{"formula": "(101) face of alpha-cristobalite SiO₂ carrying 4.9 hydroxyls per square nanometre as single silanols", "case": "C atom (in C13H17Hf; bonded to 3 H and Hf) of the adsorbed product of the step O-H* + Hf(MeCp)2Me(OMe) → O-Hf(MeCp)2Me* + MeOH, coverage 0.61 × 10¹⁴ cm⁻²", "xc": "PBEsol ΔSCF on r2SCAN+rVV10 geometries", "remark": "not checked against measurements; the product may have lower forms", "core-level C 1s binding-energy shift (relative to C bonded to 3 H and Hf in gaseous Hf(MeCp)2Me(OMe)) [eV]": 0.56}